Calculated properties

According to DFT (r2SCAN), MgSi₅ (No. 11) has an E_f of 0.02 eV per atom.

At the DFT (r2SCAN) level, Mg2IrO4 (I4/mmm) shows an E_f of -1.89 eV per atom.

At the r²SCAN+rVV10 level, ZrPd₂BiS₆ (No. 11) shows an E_f of -0.80 eV per atom.

According to r²SCAN+U+rVV10, WV₂O₇ (No. 2) has an E_f of -2.34 eV per atom.

According to DFT (r2SCAN), Ta2Ni8Cu2Zn5Al3 (R3m) has an E_f of -0.34 eV per atom.

According to DFT (r2SCAN), FeSc₄Se (No. 62) has an E_f of -0.58 eV per atom.

According to DFT (r2SCAN), MnMoO6 (Pc) (no spin) has an E_f of -1.47 eV per atom.

According to r²SCAN+rVV10, Zn₂S₃ (No. 187) has an E_f of -0.51 eV per atom.